Computed values

r2SCAN-D4//ωB97X-D3(BJ) predicts that the gas-phase dissociative ionization e⁻ + Cr(CO)5(NCMe) → Cr(CO)4(NCMe) + CO⁺ + 2 e⁻ (NCMe: acetonitrile) (remark: not checked against measurements) has a 0 K thermochemical threshold energy of 15.56 eV.
r2SCAN meta-GGA gives a Ca–N defect pair (Ca_Zr–N_O) in monoclinic ZrO2 (minimum-energy configuration at every charge state) (remark: not checked against measurements) a lowest diagonal component of the elastic dipole tensor in its principal axes, for charge state +3 and a Fermi level at the valence band edge (positive if it swells the crystal) of 11.2 eV, a middle eigenvalue of the elastic dipole tensor, charge state +3, EF at the valence band maximum (positive for lattice expansion) of 22.4 eV and a maximum principal elastic dipole, charge +3, EF − E_VBM = 0 (positive for expansion) of 24.4 eV.
ωB97X-D3(BJ) gives the reactant complex of the gas-phase protolysis Ir(EtCp)(CO)2 + HCOOH → Ir(HCOO)(CO)2 + EtCpH (singlet; EtCpH: 1-ethylcyclopentadiene) an interatomic distance R(Ir-C) for the bond cleaved during the reaction of 2.23 Å, a Mayer bond order of the Ir–C bond broken in the reaction of 1.81, an interatomic distance R(H-O) for the bond cleaved during the reaction of 0.99 Å, a Mayer bond order of the H–O bond broken in the reaction of 0.86, an Ir-O bond distance (bond that forms during the reaction) of 3.44 Å and a MBO(Ir–O) for the bond formed during the reaction of 0.00.
transition-state theory on HSE06-D3(BJ)//r2SCAN+rVV10 with a ωB97M-V cluster correction predicts that the reaction Ge-O-H* + Sn(NMe2)4 → Ge-O-Sn(NMe2)3* + HNMe2 (next cycle's ligand exchange; following O-H* + GeCl4 → O-GeCl3* + HCl and then O-GeCl3* + H2O → O-GeCl2(OH)* + HCl and then O-GeCl2(OH)* + H2O → O-GeCl(OH)2* + HCl and then O-GeCl(OH)2* + H2O → O-Ge(OH)3* + HCl; the grafted Ge is bonded to one O of the surface) on α-cristobalite SiO2(101) with 4.9 single silanols per nm² (1.63 nm² cell) (remark: r2SCAN+rVV10 missed its lab check on barriers; a lower path may exist) has a log10 of the rate constant (s⁻¹) for reaction from the adsorbed state at 100 °C of 6.7, a log10 of the rate constant (s⁻¹) for reaction from the adsorbed state at 200 °C of 8.0, a log10 of the rate constant (s⁻¹) for reaction from the adsorbed state at 300 °C of 8.8 and a log10 of the rate constant (s⁻¹) for reaction from the adsorbed state at 400 °C of 9.4.